Computed values

Calculations on ordered Si0.5Ge0.25Sn0.25 [Pmm2] (+3% uniaxial strain along [001], other dimensions held) with PET-OMAD-S (machine-learned potential) yield an energy relative to the unstrained cell of 6.185 meV/atom and a uniaxial stress, positive in tension of 2.761 GPa.